DFT results

## Ba2CoNbO6 [I4/mmm]
r2SCAN+U results
2p-projected electron count per O site in the occupied bands: 5.1
VBM-referenced center of mass of the occupied O 2p partial DOS: -1.95 eV